SOGGA11 predicts that substitutional lead on the magnesium site (Pb_Mg) (12-fold site) in Mg2Ge (dimagnesium germanide) (P4/nmm, No. 129) (sublattice concentration 1/16) has a density of states within about 0.4 eV of the Fermi energy of 0.244 states/eV per atom.